{"compound": "MgZnWO4F2", "space_group": "P2/c", "method": "r²SCANh, of the electrons alone, at long wavelengths", "refractive index": 1.884, "birefringence": 0.242}
{"compound": "LiGe3N4", "space_group": "Pbca", "method": "r²SCAN, of the electrons alone, at long wavelengths", "refractive index": 2.264, "birefringence": 0.081}
{"compound": "GeIn₄Na₁₆Te₁₂", "space_group": "I23, #197", "method": "HSE06, of the electrons alone, at long wavelengths", "refractive index": 2.415, "birefringence": 0.000}
{"compound": "O₆PuW", "space_group": "R-3, #148", "method": "HSE06, on the structure from r²SCAN+U, of the electrons alone, at long wavelengths", "refractive index": 2.584}
{"compound": "Fe₂Na₃O₁₂P₃Sr", "space_group": "C2/c, #15", "method": "HSE06, on the structure from r²SCAN+U, of the electrons alone, at long wavelengths", "refractive index": 1.641, "birefringence": 0.030}
{"compound": "BaHf₂PbS₄Se₂", "space_group": "Pmn2₁, #31", "method": "HSEsol, of the electrons alone, at long wavelengths", "refractive index": 2.992, "birefringence": 0.026}
{"compound": "Al₂Au₃Ga₂NaS₈", "space_group": "Pbam, #55", "method": "r²SCANh, of the electrons alone, at long wavelengths", "refractive index": 2.262, "birefringence": 0.346}
{"compound": "Ca₃HgO₁₂Ti₄", "space_group": "P2₁/m, #11", "method": "r²SCANh, of the electrons alone, at long wavelengths", "refractive index": 2.352, "birefringence": 0.045}
{"compound": "Rh₂Si₃Te₃", "space_group": "R-3, #148", "method": "HSEsol, of the electrons alone, at long wavelengths", "refractive index": 3.924, "birefringence": 0.017}
{"compound": "Rb3Bi2SbF12", "space_group": "Pna21", "method": "r²SCAN, of the electrons alone, at long wavelengths", "refractive index": 1.613, "birefringence": 0.039}
{"compound": "AgLiO₃Ti", "space_group": "C2/m, #12", "method": "HSE06, of the electrons alone, at long wavelengths", "refractive index": 2.292, "birefringence": 0.170}
{"compound": "FeO₁₆SbTi₆", "space_group": "C2/m, #12", "method": "PBEsol+U, on the structure from r²SCAN, of the electrons alone, at long wavelengths", "refractive index": 2.698, "birefringence": 0.252}
{"compound": "CrTi2V2O8", "space_group": "P1", "method": "PBEsol+U, on the structure from r²SCAN+U, of the electrons alone, at long wavelengths", "refractive index": 3.402, "birefringence": 0.135}
{"compound": "KNaSb2Se4", "space_group": "P1", "method": "r²SCAN, of the electrons alone, at long wavelengths", "refractive index": 2.547, "birefringence": 0.498}
{"compound": "Gd2CuTiO6", "space_group": "P21/m", "method": "HSE06, on the structure from r²SCAN+U, of the electrons alone, at long wavelengths", "refractive index": 2.202, "birefringence": 0.074}
{"compound": "Bi₂FeO₁₂Ta₃", "space_group": "Pc, #7", "method": "HSE06, on the structure from r²SCAN+U, of the electrons alone, at long wavelengths", "refractive index": 2.316, "birefringence": 0.086}
{"compound": "Cu₂O₃Pb", "space_group": "Pmmn, #59", "method": "HSE06, on the structure from r²SCAN+U+rVV10, of the electrons alone, at long wavelengths", "refractive index": 2.341, "birefringence": 0.469}
{"compound": "Mg₈N₁₆Sn₇Ti", "space_group": "P1, #1", "method": "r²SCAN, of the electrons alone, at long wavelengths", "refractive index": 2.336, "birefringence": 0.073}
{"compound": "LiCr(TeO3)2", "space_group": "P3", "method": "HSE06, on the structure from r²SCAN+U, of the electrons alone, at long wavelengths", "refractive index": 1.990, "birefringence": 0.202}
{"compound": "CrNbO₄", "space_group": "C2/m, #12", "method": "PBEsol+U, of the electrons alone, at long wavelengths", "refractive index": 2.344, "birefringence": 0.123}
{"compound": "Ca₄CrO₁₂V₃", "space_group": "P-1, #2", "method": "HSE06, on the structure from r²SCAN+U, of the electrons alone, at long wavelengths", "refractive index": 2.453, "birefringence": 0.052}
{"compound": "Gd₂O₁₂W₃", "space_group": "P2₁3, #198", "method": "HSE06, on the structure from r²SCAN, of the electrons alone, at long wavelengths", "refractive index": 1.581, "birefringence": 0.000}
{"compound": "Ba₃O₁₂Sc₂SrTa₂", "space_group": "Pn-3m, #224", "method": "HSEsol, of the electrons alone, at long wavelengths", "refractive index": 2.065, "birefringence": 0.000}
{"compound": "Br₅Ca₄Sb", "space_group": "I4₁/amd, #141", "method": "r²SCAN, of the electrons alone, at long wavelengths", "refractive index": 1.996, "birefringence": 0.041}
{"compound": "Cu4B4TeSe7", "space_group": "P1", "method": "HSE06, of the electrons alone, at long wavelengths", "refractive index": 2.794, "birefringence": 0.081}
{"compound": "F₄HP", "space_group": "P2₁/c, #14", "method": "r²SCAN, of the electrons alone, at long wavelengths", "refractive index": 1.382, "birefringence": 0.017}
{"compound": "Na14Ho13F53", "space_group": "P1", "method": "r²SCAN0, of the electrons alone, at long wavelengths", "refractive index": 1.432, "birefringence": 0.019}
{"compound": "AlFe₂V", "space_group": "Fm-3m, #225", "method": "r²SCAN, of the electrons alone, at long wavelengths", "refractive index": 5.765, "birefringence": 0.000}
{"compound": "ZrMo8O26", "space_group": "P-1", "method": "r²SCAN, of the electrons alone, at long wavelengths", "refractive index": 2.325, "birefringence": 0.366}
{"compound": "BaLaO₆ScZr", "space_group": "P2₁/m, #11", "method": "LDA, of the electrons alone, at long wavelengths", "refractive index": 2.240, "birefringence": 0.066}
{"compound": "FeNaO₄P", "space_group": "Pnma, #62", "method": "HSE06, on the structure from r²SCAN+U, of the electrons alone, at long wavelengths", "refractive index": 1.691, "birefringence": 0.023, "measured": "refractive index = 1.695 (maricite, at 589 nm)"}
{"compound": "As₄B₂Ge₂O₁₃", "space_group": "Pba2, #32", "method": "HSE06, of the electrons alone, at long wavelengths", "refractive index": 1.596, "birefringence": 0.131}